Calculated properties

IGZO (P2/m, no. 10), F_O-Fᵢ pair, Ga and Zn ordered in rows, charge +1, spin 1/2, on the O site with 2 Ga and 2 Zn at a mean 1.99 Å, about C1 symmetry, nucleus: Zn with 5 O at 1.96 to 2.13 Å, 2.13 Å from the atom with the most spin
functional: DD-PBE0 on HSE06 geometries
quadrupole coupling eQVzz/h of ⁶⁷Zn: -12.3 MHz
net spin on the atom (in its Voronoi cell): -0.002 electrons

wurtzite ZnO (P63mc), As on Zn's site, charge +2, spin 1/2, about C3v symmetry, nucleus: Zn with 4 O at 1.94 to 2.16 Å, 3.35 Å from the atom with the most spin, mean of 3 alike
functional: r2SCAN on HSE06 geometries
remark: this charge is never the stable one
quadrupole coupling eQVzz/h of ⁶⁷Zn: 28.1 MHz
net spin on the atom (in its Voronoi cell): 0.004 electrons